Calculated properties

When CH4LiN3 (P2_1/c, monoclinic) (at 300 kelvin) is calculated with r2SCAN+rVV10, the lattice thermal conductivity along the b axis is 4.1 W/mK. We ran DFT-r2SCAN on KF·2H2O (Pmc2_1, orthorhombic) (remark: signs depend on the cell's orientation) and found that its SHG tensor component d33 is 0.23 pm/V, its SHG tensor component d31 is 0.13 pm/V and its SHG tensor component d32 is -0.03 pm/V. We ran DFT-r2SCAN on Ag2CdSiSeS3 (Cm) and found that its energy above hull (E_hull) is 25 meV atom⁻¹, its energy of cohesion is 3.39 eV/atom and its density is 4.79 g/cm^3. We ran r2SCAN+rVV10 on GaSb-I and found that its phonon free energy at 50 K is 26 meV atom⁻¹, its phonon free energy at 100 K is 21 meV atom⁻¹, its phonon free energy at 200 K is -2 meV atom⁻¹, its phonon free energy at 298 K is -36 meV atom⁻¹, its phonon free energy at 600 K is -183 meV atom⁻¹ and its phonon free energy at 1000 K is -439 meV atom⁻¹. We ran DFT-r2SCAN on CaMg5As4 (P-3m1, trigonal) and found that its mean Ca on-site force constant is 66 N/m, its mean Mg on-site force constant is 82 N/m and its mean As on-site force constant is 110 N/m. When Li2CN2 (I4/mmm, tetragonal) is calculated with DFT-r2SCAN, the effective longitudinal optical phonon frequency is 83 meV. When mobile electrons in trigonal HoH3 is calculated with DFT-HSE06, the max. power factor/τ (T = 300 K) is 2.7 ×10¹⁰ W/(m K² s), the max. power factor/τ (T = 600 K) is 7.4 ×10¹⁰ W/(m K² s) and the max. power factor/τ (T = 900 K) is 13 ×10¹⁰ W/(m K² s). When LaNiP (P6_3/mmc, hexagonal) is calculated with DFT-r2SCAN, the √⟨u²⟩ per Cartesian component for La at 298 K is 0.080 angstrom, the √⟨u²⟩ per Cartesian component for Ni at 298 K is 0.086 angstrom and the √⟨u²⟩ per Cartesian component for P at 298 K is 0.080 angstrom. When MgZn2TeO6 (C2/c) is calculated with DFT-r2SCAN, the phonon free energy at 50 K is 71 meV atom⁻¹, the phonon free energy at 100 K is 70 meV atom⁻¹, the phonon free energy at 200 K is 62 meV atom⁻¹, the phonon free energy at 298 K is 47 meV atom⁻¹, the phonon free energy at 600 K is -34 meV atom⁻¹ and the phonon free energy at 1000 K is -196 meV atom⁻¹. We ran r2SCAN + spin-orbit coupling on positive charge carriers (holes) in PtAu2F6 (P2_1/c, monoclinic) (remark: The undoped crystal's own electrons and holes change the coefficient by 10 μV/K or more up to 10¹⁹ per cm³ at 600 K and up to 10²⁰ at 900 K, and the second set's often at heavier doping and lower temperature too. Those values hang on the gap, and on giving electrons and holes the same relaxation time. r2SCAN usually makes a gap too narrow. HSE06 gives these bands a gap of 1.52 eV) and found that its max. power factor/τ (T = 300 K) is 20 ×10¹⁰ W/(m K² s), its max. power factor/τ (T = 600 K) is 42 ×10¹⁰ W/(m K² s) and its max. power factor/τ (T = 900 K) is 54 ×10¹⁰ W/(m K² s). When Sc2GeTe4 (C2/m, monoclinic) is calculated with r2SCAN+rVV10, the heat capacity per unit mass at constant volume and 298 K is 0.251 J/(g K). We ran DFT-r2SCAN on Fe5Si3 (P63/mcm) and found that its formation energy is -0.24 eV/atom. Experiment gives Fe5Si3 (P63/mcm) a formation enthalpy of -244.8 kJ/mol.